Simulation summary

When trigonal Ag₃AuIn₂Ni₆ (#156) is calculated with HSE06, the mean atomic volume is 15.9 Å³ per atom.

We ran HSE06 on the orthorhombic AlGa₃InP₅ (100) surface (#44) (7.8 Å thin film) and found that its calculated minimum vertical band gap is 2.274 eV.

We ran PBEsol on a neutral La vacancy (3-fold site) in La3P2 (R-3m) (35-atom cell, P-rich) and found that its formation enthalpy is 0.81 eV.

We ran r²SCAN-L on an isolated sheet of rhombohedral SiTe (#166) (N = 2 layers) and found that its WF is 3.82 eV.

We ran PBEsol on Mn substituting for Fe in RbFeS2 (Immm) (1 in 8) and found that its total magnetization of the cell is 1 μB and its maximum spin magnetic moment on a single atom is 2.455 μB.

We ran r²SCAN+rVV10 on a vanadium-for-antimony substitution (3-fold site) in stibnite (S₃Sb₂) (x_V = 12.5%) and found that its unit-cell edge length a is 11.79 Å, its b lattice parameter is 3.793 Å, its cell length c is 10.75 Å, its mean dopant-site bond length (CN = 3) is 2.446 Å and its relative change in volume per atom is -2.637 %.

We ran rev-vdW-DF2 on orthorhombic AlInSe₂ (#62) and found that its mean atomic volume is 27.3 Å³ per atom.

We ran r²SCAN+rVV10 on a Cr(Cd) (q = 0) center in rhombohedral CdCrF₆ (#148) (32-atom simulation cell) and found that its calculated largest Eg near the Fermi energy is 1.321 eV and its calculated gap between the highest occupied and lowest unoccupied levels is 0.000 eV.

We ran PBEsol on tetragonal CoPt₅ (#123) and found that its lowest optical phonon frequency at Γ (imaginary shown as negative) is 56.98 cm⁻¹.

We ran r2SCAN on trigonal Fe₉Pd₂Pt (#164) and found that its electronic density of states near the Fermi level (within about 0.4 eV) is 0.872 states/eV per atom, its electron spin polarization in an energy window around EF is -69.64 % and its maximum spin magnetic moment on a single atom is 2.954 μB.

We ran PET-OMat-S (machine-learned potential) on a neutral Co vacancy (site 2 of 2) in IrRhCo2 (I-4m2) (36-atom cell, from the pure elements) and found that its formation enthalpy is 1.55 eV.

When a Zr(Ni) center in wolframite-type MoNiO₄ (#13) (1 out of 4) is calculated with r²SCAN+rVV10 (remark: not the ground state), the total magnetization of the cell is 4 μB and the maximum spin magnetic moment on a single atom is 1.586 μB.

We ran MACE-MPA-0 (machine-learned potential) on MgYPdAg (F-43m) and found that its polycrystalline longitudinal sound velocity is 3.494 km/s, its shear sound speed (polycrystalline) is 1.220 km/s and its elastic Debye temperature θD is 151.0 K.

When cubic AlCoIrMg (#216) is calculated with PET-OMat-S (machine-learned potential), the incompressibility is 155 GPa.

We ran PET-OMat-S+D3(BJ) (machine-learned potential) on a Nb(Hf) center in orthorhombic HfPdSi (#62) (1 out of 8) and found that its substitution energy E_sub is 0.69 eV.

When the monoclinic Li₂S₃Te (010) surface (#14) (5.7 Å thin film) is calculated with LDA (remark: doubtful: it includes the strain energy of another functional's geometry), the γ_surf is 0.68 J/m2.

We ran PBEsol on cubic HgKTeTl (#216) and found that its mean atomic volume is 31.9 Å³ per atom.

When the monoclinic Au₆CrPd₂ (001) surface (#12) (18.2 Å thin film) is calculated with r2SCAN (remark: not the ground state), the WF is 5.09 eV.

When Ga substituting for Ge in GeSi2 (P63/mmc) (1 in 12) is calculated with r2SCAN, the unit-cell edge length a is 3.871 Å, the cell length c is 19.34 Å, the mean dopant-site bond length (CN = 4) is 2.407 Å and the relative change in volume per atom is -0.030 %.

We ran r2SCAN on the tetragonal AlAuTi (100) surface (#107) (8.8 Å thin film) and found that its WF is 3.83 eV.

When a F(O) center (site 7 of 8) in triclinic CuLaO₈W₂ (#2) (1 out of 16) is calculated with HSE06, the unit-cell edge length a is 7.246 Å, the b lattice parameter is 7.497 Å, the cell length c is 7.636 Å, the mean distance between the dopant and the closest atom is 2.071 Å and the relative change in volume per atom is 0.495 %.

When the rhombohedral IrNi₂Sc₄ (0001) surface (#166) (7.2 Å thin film) is calculated with PBEsol, the electronic density of states near the Fermi level (within about 0.2 eV) is 0.633 states/eV per atom.

We ran HSE06 on the (010) surface of Ta4CN (C2/m) (4.6 Å film) and found that its calculated E_gap is 0.00 eV.

We ran BLYP on the (001) surface of Ba2Cu4Zn5 (C2/m) (18.7 Å film) and found that its calculated E_gap is 0.00 eV.

When a Co(Ge) center in α-PbO2-type GeO₂ (#60) (1 out of 8) is calculated with GAM, the total magnetization of the cell is 5 μB and the maximum spin magnetic moment on a single atom is 3.031 μB.

We ran PBEsol on monoclinic Al₃C₃Ga (#6) (remark: doubtful: it relaxed to a cell whose proportions differ from the given one's by over 8%) and found that its heat of formation is 0.04 eV per atom.

We ran PET-OMat-S (machine-learned potential) on an I(S) center in tetragonal GeS₂ (#122) (1 out of 20) and found that its substitution energy E_sub is 0.75 eV.

We ran HSE06 on BaSrS12 (C2) and found that its heat of formation is -0.56 eV per atom.

When the orthorhombic HfO₂ (001) surface (#60) (10.4 Å thin film) is calculated with HSE06, the γ_surf is 1.62 J/m2.

We ran PBEsol on Hf5ZrVN7 (R3m) (remark: not the ground state; doubtful) and found that its electronic density of states near the Fermi level (within about 0.4 eV) is 0.405 states/eV per atom.

We ran SCAN+rVV10 on the orthorhombic BrF₂KPb (110) surface (#63) (10.8 Å thin film) and found that its ionization energy is 5.67 eV.

When a Cᵢ (q = 0) center in orthorhombic CClLa₂N₃ (#65) (28-atom supercell, elemental reference states) is calculated with r²SCAN+rVV10, the formation enthalpy is 2.32 eV.